Simulation summary

compound  symmetry  system  functional  remark  result
a regular Si-Si bond near the interface of SiO2 on Si(001) (model 2)  -  1.9 Å into the Si from interface 1, total charge 0, reaction: Si-Si + HF → Si-F + H-Si  HISS + transition-state theory with a kT/h prefactor  one path at one site in one model; an end point may not be fully relaxed; not checked against measurements  log10 of the zero-point-corrected reverse rate per second (at 125 °C) -20.8; log10 of the zero-point-corrected reverse rate per second (at 400 °C) -6.8
Cu at the Σ3 (112)[1-10] symmetric tilt grain boundary in bcc Ta  -  one solute atom per 0.80 nm²  r²SCAN  not checked against measurements; the host has moments that may be an artifact  free-surface segregation energy from a substitutional site in bulk Ta (negative if bound) (solute at its most stable site on either fracture surface) -1.40 eV
amorphous mixed oxide of indium, gallium and zinc in the atomic proportions 1:2:1  -  O atom (neighbours In at 2.07 Å (which has 5 O), In at 2.09 Å (6 O), In at 2.12 Å (6 O)), undefected host, quenched structure no. 6, broadening width 1 eV, energies corrected to reproduce the experimental peak in ZnO  r²SCAN with half a core hole  such values missed their lab check; a learned potential made the glass  onset of the O K-edge absorption (where the cross-section reaches 0.25 Mb) 531.37 eV; centroid of the O K-edge absorption (over 528 to 548 eV) 538.51 eV; peak energy of the O K-edge absorption (1st of 2 peaks) 533.3 eV; peak energy of the O K-edge absorption (2nd of 2 peaks) 539.8 eV
Si vacancy with added 2 H near the interface of nitrided SiO2 on 4H-SiC(11-20)  -  4H-SiC side, 2.2 Å from interface no. 1  HISS  one site in one model; a metastable level in HSE06; a broken-symmetry spin state; the same calculation in HSE06 missed its lab check  transition level above valence band of 4H-SiC (+1/0) 0.71 eV
CO on C-type (bixbyite) Y2O3(111) after fluorination to 9.3 F per square nanometre  -  molecular adsorption, coverage 0.52 nm⁻²  ωB97M-V//r²SCAN+rVV10  not checked against measurements; one of several forms of this termination  adsorption energy (negative if bound) -0.35 eV
post-reactive complex for InHF2 + AlH3 → InH2F + AlH2F (ligand exchange, gas phase)  -  S = 0  ωB97X-D3(BJ)  -  In-F distance (bond that the reaction breaks) 3.83 Å; In-F Mayer bond order (bond that the reaction breaks) 0.00; Al-H distance (bond that the reaction breaks) 3.80 Å; Al-H Mayer bond order (bond that the reaction breaks) 0.00; In-H distance (bond that the reaction forms) 1.69 Å; In-H Mayer bond order (bond that the reaction forms) 0.96
the second transition state in the aqueous oxidation of the Ge-Ge bond of Ge(OH)2-Ge on an edge of a ten-atom cage cut from germanium and capped with H, as on a (100) face (a cluster model of germanium) by peracetic acid  -  3 further explicit waters, etchant at 1 mol/L, multistep oxidation; at this point: H transfer  B3LYP-D4/C-PCM  -  Ge-Ge distance (bond to the leaving group) 2.440 Å; magnitude of the imaginary frequency 604 cm-1
amorphous mixed oxide of indium, gallium and zinc in the atomic proportions 2:1:3  -  In atom (bonded to 5 O; to 4 O without the defect; 2.52 Å from the defect) at interstitial H (charge -1; as a hydroxyl; nearest metals In at 2.5 Å, In at 2.5 Å, Zn at 2.9 Å, In at 2.9 Å and Zn at 3.0 Å)  r²SCAN  not checked against measurements; a learned potential made the glass; metals trap two of the electrons, and in HSE06 such forms are almost never as stable as charge +1; includes a lasting rearrangement of the glass; without the cell's charged background, about 0.2 eV higher per unit of positive charge; with the core hole its sign may differ  initial-state In 1s binding-energy shift (relative to its element's mean in the defect-free film) -0.12 eV; initial-state In 1s binding-energy shift (relative to the same atom without the defect) -0.39 eV
amorphous In-Ga oxide (In:Ga = 1:2)  -  O atom (bonded to 3 Ga; 3.95 Å from the defect) at an O vacancy (charge +2; the missing O was bonded to 2 In and 1 Ga; nearest metals In at 1.6 Å, Ga at 2.6 Å, In at 2.6 Å, Ga at 3.1 Å and Ga at 3.6 Å)  LAK on r²SCAN geometries  such values missed their lab check; a learned potential made the glass; includes a lasting rearrangement of the glass  quadrupole coupling C_Q of ¹⁷O 5.09 MHz
Ge(100)-(2×1):H with H–Ge–Ge–H dimers  -  Al atom (in C2H6Al; bonded to 2 C, and to Ge of the surface) of the adsorbed product of the step Ge-H* + AlMe3 → Ge-AlMe2* + CH4, at a coverage of 0.78/nm²  HSE06 ΔSCF on r²SCAN+rVV10 geometries  its lab check passed, but had no case like this; its calibration, in a metal, may not carry over; the product may have lower forms  core-level Al 2p3/2 binding energy (from the vacuum level of the adsorbate-free surface, calibrated to one measured line) 78.02 eV
ring cleavage of surface-bound cyclo[C(O)CHCHCHCHCH] to give the open-chain species CHCHCHCHCHCO* on Rh(100)  -  -  r²SCAN+rVV10//rev-vdW-DF2  the same calculation in rev-vdW-DF2 missed its lab check  activation barrier from the adsorbed reactant 1.15 eV
In-Ga-O in the amorphous phase (In:Ga at. ratio 1:5)  -  O atom (bonded to 1 In and 2 Ga; 3.55 Å from the defect) at an O vacancy (charge 0; the missing O was bonded to 1 In and 2 Ga; nearest metals Ga at 1.3 Å, Ga at 1.4 Å, In at 2.6 Å, Ga at 3.3 Å and In at 3.7 Å)  r²SCAN  not checked against measurements; a learned potential made the glass; with the core hole its sign may differ  initial-state O 1s binding-energy shift (relative to its element's mean in the defect-free film) -0.18 eV; initial-state O 1s binding-energy shift (relative to the same atom without the defect) 0.17 eV
rutile-based superlattice of TiO2 and ZrO2 layered parallel to the (101) plane  -  P21/c, 3:1 cation planes per period, zero-stress geometry, ideal rutile frame, monodomain, fixed strain, 0 K  LDA  the same calculation in r2SCAN+rVV10 missed its lab check; the rutile cell can't hold a distortion that may lower it; undoped rutile TiO2 comes out much too soft  lowest principal static permittivity 105; middle principal static permittivity 175; highest principal static permittivity 203
an extra Ag atom in amorphous In2O3  -  charge +2, Fermi level at mid-gap, mean over cells' lowest sites  HSE06 on r²SCAN geometries  not checked against measurements; a learned potential made the glass  solution energy (against a free Ag atom) -2.12 eV
a free-standing (011) film of 8 cation layers cut from polar orthorhombic (Pca21) Hf0.5Zr0.5O2  -  polar axis c, Hf and Zr in alternate planes, with 3 × (O added as a peroxide) on each face per 37 Å² cell  r²SCAN+rVV10  not checked against measurements; the k-mesh can miss a band edge  ionisation energy (polarization's positive face) 6.64 eV; ionisation energy (polarization's negative face) 7.81 eV; electron affinity (polarization's positive face) 3.75 eV; electron affinity (polarization's negative face) 4.91 eV; calculated band gap (counting any surface states) 2.90 eV
one Cd atom on free-standing single-layer 1T-PtSe2 with one Pt atom removed  -  -  r²SCAN+rVV10  not checked against measurements; may not be converged; a trap on the path costs more to leave; from below, a trap on the path costs more to leave; leaving the opening costs more  barrier to pass through the sheet from where it lands (from below) 0.84 eV
amorphous InGaZnO4 of low density (5.24 g/cm³)  -  O atom (neighbours Ga at 1.81 Å (which has 4 O), Ga at 1.86 Å (4 O), Zn at 2.00 Å (4 O)), defect-free, quenched sample 8, 1 eV broadening, energy scale calibrated to ZnO's measured peak  LAK with a full core hole on r²SCAN geometries  such values missed their lab check; a learned potential made the glass  onset of the O K-edge absorption (where the cross-section reaches 0.25 Mb) 532.56 eV; centroid of the O K-edge absorption (over 528 to 548 eV) 538.57 eV; peak energy of the O K-edge absorption (1st of 2 peaks) 535.1 eV; peak energy of the O K-edge absorption (2nd of 2 peaks) 538.9 eV
α-cristobalite SiO2(101) with 4.9 single silanols per nm²  -  O atom (in C3H9O4Si; bonded to O and Si) of the adsorbed product of the step O-SiMe2(OMe)* + O3 → O-SiMe(OMe)(OOOMe)* (earlier: SiMe2(OMe)2 binds at O-H and loses OMe as MeOH), coverage 0.61 per nm²  PBEsol ΔSCF on r²SCAN+rVV10 geometries  its lab check passed, but had no case like this; the product may have lower forms; less sure, as electrons probably drifted into a level that the hole pulls down  core-level O 1s binding energy (from the vacuum level of the adsorbate-free surface, calibrated to one measured line) 538.85 eV; core-level O 1s binding-energy shift (relative to the substrate's own line) 0.91 eV
interstitial Si near the interface of Si4O5N2 on Si(001)  -  1.6 Å into the Si from interface 1, bonded to 1 N + 1 O + 1 Si at charge +2, bonded to 2 Si at charge -1  HSE06  one site in one model; the defect moves or rebonds away from this site  net spin moment (charge state +1) 1 μB; length of the Si atom's shortest bond, to O (charge state +1) 1.644 Å; intrinsic atomic orbital (IAO) charge of the Si atom (charge state +1) 0.55 e; largest Hirshfeld spin of one atom, on Si (charge state +1) 0.39 μB
initially clean Nb(110) after adsorption of 9.8 I atoms per nm²  -  removal of one surface atom as NbI(g), simulation cell with a 0.92 nm² cross-section parallel to the surface  r²SCAN+rVV10  not checked against measurements; a rebuilt layer, which a real surface needn't reach; an upper bound  removal energy (at the easiest site found, with any ligands taken from the surface) 5.65 eV
zinc-blende gallium arsenide  F-43m  (Ga_As–N_As) defect complex, charge -1, spin 1/2, about C1 symmetry, nucleus: As with 4 Ga at 2.45 to 2.50 Å, 4.0 Å from the atom with the most spin  HSE06  the isotropic part lacks core polarization; in a test radical the isotropic part was over 25% off the all-electron value  isotropic ⁷⁵As hyperfine coupling a 58.8 MHz; axial ⁷⁵As hyperfine coupling b (A∥ = a + 2b) 18.5 MHz
the reaction C2H6* → 2 CH3* on Al-terminated D023-ZrAl3(110)  -  -  rev-vdW-DF2  this method missed its lab check  activation barrier from the adsorbed reactant 2.58 eV; energy of the transition state relative to the gas-phase reactant 2.37 eV
amorphous mixed oxide of indium, gallium and zinc in the atomic proportions 2:3:1  -  Ga atom (with a share of the trapped electrons; neighbours O at 1.91, 1.92 and 2.09 Å; nearest metal In at 2.82 Å; 2.26 Å from the defect) at an O vacancy holding one H (charge -1; as H on metal; the missing O was bonded to 1 In, 1 Ga and 1 Zn; nearest metals In at 1.8 Å, Zn at 2.1 Å, Ga at 2.3 Å, In at 3.2 Å and In at 3.3 Å)  HSE06 on r²SCAN geometries  such values missed their lab check; a learned potential made the glass; it may ionize in a larger cell; metals trap two of the electrons, and in HSE06 such forms are almost never as stable as charge +1; includes a lasting rearrangement of the glass  quadrupole coupling C_Q of ⁷¹Ga -29.4 MHz; field-gradient asymmetry η 0.78
ligand-exchange reaction (COD)Pt(CH3)2 + BCl3 → (COD)Pt(CH3)Cl + BCl2CH3 in the gas phase  -  cod: 1,5-cyclooctadiene  PW6B95-D3(BJ)//ωB97X-D3(BJ)  not checked against measurements; a far lower saddle may exist  activation enthalpy at 298 K (from separated reactants, singlet path) 14.7 kJ/mol
monoclinic zirconia  P21/c  (Ge_Zr–O_i) defect complex, charge +1, spin 1/2, about C1 symmetry, nucleus: O with 1 Ge at 1.86 Å and 2 Zr at 2.08 to 2.19 Å, 3.33 Å from the atom with the most spin  r²SCAN on HSE06 geometries  in a test radical the isotropic part was over 25% off the all-electron value  isotropic ¹⁷O hyperfine coupling a -12.8 MHz; axial ¹⁷O hyperfine coupling b (A∥ = a + 2b) -9.81 MHz
gaseous Zn(OMe)  -  name: methoxozinc  binary-encounter-Bethe (BEB) theory on G0W0 levels//ωB97X-D3(BJ)  not checked against measurements  total electron-impact ionization cross section at 10 eV 0.180 Å²; total electron-impact ionization cross section at 12 eV 0.719 Å²; total electron-impact ionization cross section at 15 eV 1.53 Å²; total electron-impact ionization cross section at 20 eV 3.13 Å²; total electron-impact ionization cross section at 30 eV 5.48 Å²; total electron-impact ionization cross section at 50 eV 7.59 Å²
amorphous Al2O3 bearing 7.2 OH groups per square nanometer  -  C atom (in C11H24N3Zr; bonded to H, 2 C and Zr; one of 5 alike) of reacted ZrCp(NMe2)3 (turned into C11H24N3Zr (with H from the slab, on O)), at a coverage of 0.45/nm²  r²SCAN on r²SCAN+rVV10 geometries  one small patch, and a learned potential made the glass; the surface is metastable, as it has a lower form; other products may be lower  Bader charge of C (ground state) -0.10 e; Bader charge of C (with the core hole, counting its charge) -1.28 e; adsorbate's gain of Bader electrons with the core hole (which overstates the charge transfer) 0.08
aqueous-phase HF attack that cleaves the Ge–O bond of the Ge-silicate model cluster GeF3-OSi(OH)3  -  +3 explicit H2O, 1 M etchant, associative route, 2nd alternative to the lowest route found  ωB97M-V/C-PCM//B3LYP-D4  this method missed its lab check; rough, as a constrained structure stands in for a saddle  Gibbs energy barrier at 25 °C (largest rise from the reactants or any minimum reached first) 49.8 kJ/mol
monoclinic hafnium oxide  P21/c  (Sr_Hf–Ti_Hf) defect complex, charge -1, spin 1/2, about C1 symmetry, nucleus: Hf with 7 O at 2.02 to 2.30 Å, 2.13 Å from the atom with the most spin  PBEsol on HSE06 geometries  this charge is never the stable one  net spin on the atom (in its Voronoi cell) -0.001 electrons
W(CH3)6 + SiH4 → W(SiH3)(CH3)5 + CH4 (silylation, gas phase)  -  -  transition-state theory with Eckart tunneling on ωB97M-V//ωB97X-D3(BJ)  not checked against measurements  log10 of the reaction probability per collision (100 °C, high-pressure limit) -13.1; log10 of the reaction probability per collision (200 °C, high-pressure limit) -11.4; log10 of the reaction probability per collision (300 °C, high-pressure limit) -10.3; log10 of the reaction probability per collision (400 °C, high-pressure limit) -9.5
the reaction Ir(C2H4)2(Cp)* → Ir(cyclo[CCHCHCHCH])(C2H4)2* + H* on Ir(211) precovered with 7.7 NH per nm²  -  1.82 nm² cell  rev-vdW-DF2  this method missed its lab check on clean surfaces' barriers; it binds differently on the clean surface  energy of the transition state less that on the clean surface, both relative to the gas 3.50 eV
Al2O3 on In0.5Ga0.5As(001) with As termination  -  O atom (bonded to 3 Al at 1.72 to 1.93 Å; 4.1 Å from the defect's centre; 3.3 Å into the amorphous Al2O3 from the interface) at an O vacancy (charge 0; 2.8 Å into the amorphous Al2O3 from the interface) in a stack  HSE06 ΔSCF  atoms' shifts narrowly missed their lab check; one small model of the interface; the alloy is an ordered stand-in  core-level O 1s binding-energy shift (relative to the mean line inside the amorphous Al2O3 without the defect) -0.34 eV